crystal  system  functional  remark  result
free-standing (001) slab of polar orthorhombic (Pca21) Hf0.5Zr0.5O2 with 6 cation layers  polar axis c, Hf and Zr in alternate planes, 1×2 cell, with 2 × (OH⁻ added on the positive face and H⁺ added on the negative face), doped with 1 Zn for Hf and 1 O vacancy per 53 Å² cell, dopants in the outermost cation layer at the polarization's negative face  r²SCAN+rVV10  not checked against measurements; includes a lasting rearrangement of the host  solution energy (taking up wurtzite ZnO and giving off monoclinic HfO2) -0.134 eV per Zn
a free-standing (101) film of 6 cation layers cut from tetragonal (P42/nmc) ZrO2  indexed on a 3.6 × 3.6 × 5.2 Å cell, bare, doped with 1 Zn for Zr and 1 O vacancy per 45 Å² cell, dopants in the second cation layer  LDA on r²SCAN+rVV10 geometries  not checked against measurements  solution energy (taking up wurtzite ZnO and giving off monoclinic ZrO2) 0.812 eV per Zn; change on doping in the vacuum-level step (face near the dopants minus far face) -0.80 eV